Computed values

BaEu2PtO5 (space group P-4b2, no. 117) by r2SCAN meta-GGA => orbital-resolved DOS at EF for Ba 5d (eV⁻¹ per Ba atom) 0.024, orbital-resolved DOS at EF for Eu 5d (eV⁻¹ per Eu atom) 0.023, orbital-resolved DOS at EF for Eu 4f (eV⁻¹ per Eu atom) 1.57, orbital-resolved DOS at EF for Pt 5d (eV⁻¹ per Pt atom) 0.69, orbital-resolved DOS at EF for O 2p (eV⁻¹ per O atom) 0.20
NaAgCdSe2 (space group P3m1, no. 156) by r²SCAN+rVV10 => E_above_hull 13 meV atom⁻¹, cohesive energy of the solid 2.92 eV atom⁻¹, ρ_calc 5.66 g/cm³
Cd2Cr2O7 (space group P-1, no. 2) by r²SCAN+U => ΔEf -1.69 eV atom⁻¹
Dy2BiO2 (space group I4/mmm, no. 139) by r2SCAN meta-GGA => DOS at the Fermi level (SOC included) 0.10 per eV per atom
Na2CoH2F8 (space group C2/m, no. 12) by r²SCAN+U => total magnetic moment per atom 0.08 μB per atom
ScTeI (space group Pmmn, no. 59) by r²SCAN+rVV10 shifted to the HSE06 gap => theoretical optical absorption onset relative to Eg 0.49 eV, photon energy hν at the 10 per micron onset of direct absorption 2.46 eV, α_direct at λ = 589 nm 6.3 per μm, ideal solar cell efficiency for a 0.5 μm thick absorber with direct absorption only 17.3 %
CaAg2AlS4 (space group I-42m, no. 121) by r2SCAN meta-GGA => avg. Bader charge (Ag) 0.48 e, avg. Bader charge (Ca) 1.57 e, avg. Bader charge (Al) 2.34 e, avg. Bader charge (S) -1.22 e
Mn2PaSe6 (space group C2/m, no. 12) by r²SCAN+rVV10 => Mn–Se nearest-neighbor distance 2.47 Å, Pa–Se nearest-neighbor distance 2.74 Å
HfNb2Au (space group P4mm, no. 99) by r2SCAN meta-GGA => average Bader volume per Hf atom 15.5 Å^3, average Bader volume per Nb atom 17.8 Å^3, average Bader volume per Au atom 23.6 Å^3
MnAlO(PO4) (space group P21/c, no. 14) by r²SCAN+U shifted to the HSE06 gap => refractive index n (λ → ∞) 1.59, clamped-ion dielectric permittivity ε(∞) 2.52, refractive index at a wavelength of 589 nm 1.60, Δn (long-wavelength limit) 0.016, optical birefringence at 589 nm 0.017, constringence 67
BiSn5Te4 (space group I4/mmm, no. 139) by r²SCAN+rVV10 => incompressibility 48 GPa
Ra2MgPuO6 (space group Fm-3m, no. 225) by r2SCAN meta-GGA => average volume per atom 15.2 A^3/atom
YSc3Zn8 (space group P3m1, no. 156) by r2SCAN meta-GGA => electronic density of states at the Fermi level N(EF) 0.71 per eV per atom
Ca2CdTeO6 (space group P21/c) by r²SCAN shifted to the HSE06 gap => refractive index n for 589 nm light polarised at 20° to the c axis 1.93, refractive index at 589 nm for light polarized at 14° to a 1.95, index of refraction along b at a wavelength of 589 nm 1.95
La3Cu4Al4 (space group I-43m, no. 217) by r2SCAN meta-GGA => Vzz(La) -12.8 ×10²¹ V/m², asymmetry parameter η of the La EFG tensor 0.00, magnitude of the La quadrupole coupling constant 63.6 MHz, max. NQR freq. (La) 13.6 MHz, Vzz(Cu) -0.76 ×10²¹ V/m², asymmetry parameter η of the Cu EFG tensor 0.00
Cs2MoCl6 (space group Fm-3m, no. 225) by r²SCAN+U+rVV10 => avg. Bader charge (Cs) 0.88 e, avg. Bader charge (Mo) 2.00 e, avg. Bader charge (Cl) -0.63 e
TiPt3Al (space group C2/c, no. 15) by r2SCAN meta-GGA => average volume per atom 15.0 A^3/atom
Mo4Fe25 (space group I-43m, no. 217) by r2SCAN meta-GGA => average volume per atom 12.4 A^3/atom
CaPdO3 (space group P6322, no. 182) by r2SCAN meta-GGA => stiffness coefficient c11 140 GPa, stiffness coefficient c12 75.8 GPa, stiffness coefficient c13 68.9 GPa, stiffness coefficient c33 312 GPa, stiffness coefficient c44 50.9 GPa
SrCaCu2Ge2 (space group P-3m1) by r2SCAN meta-GGA => ε1 at 633 nm -4.6, absorptive part ε2 of the complex permittivity for 633 nm light 16
Ba2LaYSe4 (space group P2/m, no. 10) by r²SCAN+rVV10 => n(Ba 5p) per atom summed over filled states 6.0, occupied Ba 5p band centre relative to EF -14.43 eV, n(La 5d) per atom summed over filled states 2.1, n(La 4f) per atom summed over filled states 0.2, occupied La 4f band centre relative to EF -2.89 eV, n(Y 4d) per atom summed over filled states 2.0
Zr4IrCu3 (space group R-3m, no. 166) by r2SCAN meta-GGA => avg. Bader charge (Zr) 1.41 e, avg. Bader charge (Ir) -2.40 e, avg. Bader charge (Cu) -1.08 e
CaCu3Pt4O12 (space group Im-3, no. 204) by r²SCAN shifted to the HSE06 gap => refractive index n (λ → ∞) 2.95, clamped-ion dielectric permittivity ε(∞) 8.68, refractive index at a wavelength of 589 nm 3.51, photon energy hν at the 1 per micron onset of direct absorption 2.22 eV, theoretical optical absorption onset relative to Eg 0.21 eV, photon energy hν at the 10 per micron onset of direct absorption 2.42 eV
AlSb (space group F-43m, no. 216) by r²SCAN+rVV10 => effective mass of electrons 0.35 m_0; vs observed: electron mass = 0.3 m_e (mean value)
Ni2PtCu (space group I-4m2, no. 119) by r2SCAN meta-GGA => DOS at the Fermi level (SOC included) 0.77 per eV per atom, E_coh with spin-orbit coupling 4.62 eV atom⁻¹
Sc5Ni2Au (space group I4/mcm, no. 140) by r2SCAN meta-GGA => orbital-resolved DOS at EF for Sc 3d (eV⁻¹ per Sc atom) 1.03, orbital-resolved DOS at EF for Ni 3d (eV⁻¹ per Ni atom) 0.30, orbital-resolved DOS at EF for Au 5d (eV⁻¹ per Au atom) 0.079
Y4Bi3P (space group Cmmm, no. 65) by r²SCAN+rVV10 (remark: metallic, and in good metals electrons carry most of the heat) => K/G 1.61, P-wave velocity VP 4.09 km s⁻¹, sound velocity vT (shear mode) 2.39 km s⁻¹, Debye-averaged speed of sound 2.65 km s⁻¹, Debye temperature 257 K, κ_min 0.52 W/mK
C17H10BrNO3 (space group P-1, no. 2) by r²SCAN+rVV10 shifted to the HSE06 gap => photon energy hν at the 1 per micron onset of direct absorption 3.15 eV, theoretical optical absorption onset relative to Eg 0.07 eV, photon energy hν at the 10 per micron onset of direct absorption 3.18 eV, α_direct at λ = 589 nm 0.00 per μm, ideal solar cell efficiency for a 0.5 μm thick absorber with direct absorption only 3.0 %
La3PdAu2Hg2In (space group Amm2, no. 38) by r2SCAN meta-GGA => bandwidth of hyperbolic dispersion 0.00 eV, absorptive part ε2 of the interband dielectric function averaged from 800 to 2500 nm 35
Pd2IrSe2 (space group Ibam, no. 72) by HSE06 hybrid DFT => theoretical band-gap energy (incl. SOC) 0.00 eV
Ag2AuF3 (space group C2/m, no. 12) by r2SCAN meta-GGA => magnetisation μ0M 0.085 T, spin polarization at EF -70 %
Ba2MgMo4O10(SeO3)4 (space group P1) by r²SCAN+U shifted to the HSE06 gap => refractive index at 589 nm for light polarized at 25° to a 2.04, refractive index n for 589 nm light polarised at 30° to the c axis 2.09, n (λ = 589 nm, E at 34° to b) 2.14